r2SCAN predicts that a Ga atom (bonded to 5 O; 3.77 Å from the defect) at an O vacancy holding one H (charge +1; as H on metal; the missing O was bonded to 1 In and 3 Zn; nearest metals Zn at 1.9 Å, Zn at 2.0 Å, In at 2.0 Å, Zn at 2.8 Å and Zn at 3.3 Å) in InGaZnO4 in the amorphous phase (remark: not checked against measurements; a learned potential made the glass; includes a lasting rearrangement of the glass; without the cell's charged background, about 0.2 eV higher per unit of positive charge; with the core hole its sign may differ) has an initial-state ΔBE(Ga 1s) vs. the Ga mean in the defect-free film of -0.22 eV and an initial-state Ga 1s core-level shift (CLS) from the same atom's binding energy in the pristine structure of -0.06 eV.

r2SCAN gives a Ga atom (bonded to 4 O; 3.68 Å from the defect) at interstitial H (charge -1; as H on metal; nearest metals Ga at 1.6 Å, Ga at 2.5 Å, Zn at 2.8 Å, Zn at 2.9 Å and Zn at 3.4 Å) in amorphous mixed oxide of indium, gallium and zinc in the atomic proportions 1:3:2 (remark: not checked against measurements; a learned potential made the glass; usually not the lowest form at this charge; includes a lasting rearrangement of the glass; without the cell's charged background, about 0.2 eV higher per unit of positive charge; with the core hole its sign may differ) an initial-state ΔBE(Ga 1s) vs. the Ga mean in the defect-free film of -0.43 eV and an initial-state Ga 1s core-level shift (CLS) from the same atom's binding energy in the pristine structure of -0.18 eV.

r2SCAN predicts that a Ga atom (bonded to 4 O; 3.20 Å from the defect) at interstitial H (charge -1; as H on metal; nearest metals Ga at 1.6 Å, Ga at 2.0 Å, Ga at 2.7 Å, Ga at 2.8 Å and Ga at 3.2 Å) in Ga2O3 in the amorphous phase (remark: not checked against measurements; a learned potential made the glass; usually not the lowest form at this charge; without the cell's charged background, about 0.2 eV higher per unit of positive charge; with the core hole its sign may differ) has an initial-state ΔBE(Ga 1s) vs. the Ga mean in the defect-free film of 0.07 eV and an initial-state Ga 1s core-level shift (CLS) from the same atom's binding energy in the pristine structure of 0.04 eV.

r2SCAN gives a Ga atom (bonded to 4 O; 3.44 Å from the defect) at interstitial H (charge -1; as a hydroxyl; nearest metals In at 2.6 Å, In at 2.7 Å, Ga at 2.8 Å, In at 2.8 Å and In at 3.0 Å) in amorphous indium gallium oxide with an atomic In:Ga ratio of 1:1 (remark: not checked against measurements; a learned potential made the glass; the structure isn't a minimum in HSE06; metals trap two of the electrons, and in HSE06 such forms are almost never as stable as charge +1; includes a lasting rearrangement of the glass; without the cell's charged background, about 0.2 eV higher per unit of positive charge; with the core hole its sign may differ) an initial-state ΔBE(Ga 1s) vs. the Ga mean in the defect-free film of 0.34 eV and an initial-state Ga 1s core-level shift (CLS) from the same atom's binding energy in the pristine structure of 0.04 eV.